At the MACE-MPA-0 (machine-learned potential) level, AuCuSn2 [Pnnm] (+2% uniaxial strain along [010]) shows a volume of 21.8 Å³/atom. According to DFT (PBEsol), BaFe2HfO6 [R3] has a hole mass (harmonic mean over directions) of 2.298 m_e and a largest spin moment on one atom of 3.658 μB. According to revPBE, PdCoSi [Amm2] has a density of states within about 0.2 eV of the Fermi level of 0.724 states/eV per atom, a spin polarisation near the Fermi level of -42.55 % and a largest spin moment on one atom of 0.866 μB. According to DFT (PBEsol), monoclinic PtPdSi2 [P21, monoclinic] (on the lattice of CoPdSi2) has a density of states within about 0.2 eV of the Fermi level of 0.258 states/eV per atom. According to PBE+U, trigonal NaCr6Ag2O12 [P-3, trigonal] has a largest spin moment on one atom of 2.840 μB. At the HSE06@PBE level, a sheet of SnGeSSe (+2% uniaxial strain along a shortest lattice vector) shows an ionization potential of 4.95 eV. According to DFT (r2SCAN), Ni3Au3Sn2 [R-3m] has a density of states within about 0.2 eV of the Fermi level of 0.435 states/eV per atom. At the SevenNet-l3i5+D3(BJ) (machine-learned potential) level, wurtzite aluminum arsenide [P63mc, hexagonal] shows an elastic constant C44 of 24.67 GPa, a Poisson's ratio (Hill average) of 0.321, a Vickers hardness (empirical estimate) of 4.486 GPa, a longitudinal speed of sound in a polycrystal of 5.511 km/s, a transverse speed of sound in a polycrystal of 2.827 km/s and an elastic Debye temperature of 332.7 K. Experimentally, AlAs (F-43m) has a longitudinal speed of sound of 5.7 km/s (approximate, derived from GaAs/AlAs superlattice line frequencies with elastic model, along growth axis, Raman folded acoustic phonons) and a Debye temperature of 416 K (single crystal). Experimentally, AlAs (zincblende, F-43m) has a Poisson's ratio of 0.26 and a Vickers hardness of 5 GPa. According to PET-MAD-S 1.6+D3(BJ) (machine-learned potential), cubic LiHgP [F-43m, cubic] (+3% biaxial strain in the (111) plane, other dimensions held) has an energy relative to the unstrained cell of 14.12 meV/atom and a mean in-plane stress, positive in tension of 3.767 GPa. At the PW91 level, CuPt-ordered In2PAs (+3% biaxial strain in the (0001) plane) (remark: without LO-TO splitting) shows a highest zone-center phonon of 286 cm-1. According to PET-OMat-S (machine-learned potential), α-NaAlO2 [R-3m] has a volume of 9.8 Å³/atom. According to DFT (PBEsol), InGa2P2Sb [I-4m2] has a density of 4.942 g/cm³, a mean distance to the nearest neighbour of 2.466 Å, a lattice constant a of 4.105 Å, a lattice constant c of 17.47 Å and a mean distance from the P site to its 4 nearest neighbours of 2.479 Å.